According to r²SCAN+rVV10, PtSnO [P4/nmm] has a ΔE_f of -1.0 eV atom⁻¹. According to DFT (r2SCAN), Ca2Ni2O5 [Pbam] has a ΔE_f of -2.0 eV atom⁻¹. According to DFT (r2SCAN), Cr3Ir4MoO20 [P1] has a ΔE_f of -1.3 eV atom⁻¹. At the DFT (r2SCAN) level, MnCo2CuInSi [P4mm] shows a ΔE_f of -0.2 eV atom⁻¹.